{"compound": "monoclinic HfO2", "space_group": "P21/c", "system": "Ca on Hf's site next to F on O's site", "method": "r²SCAN", "pairing energy (positive = bound) for Ca_Hf^{-2} + F_O^{+1} → (Ca_Hf-F_O)^{-1} [eV]": 0.99}